formula, space group, method, calculated direct band gap [eV]
boron subphosphide (B6P), R-3m, HSE06@PBE, 3.476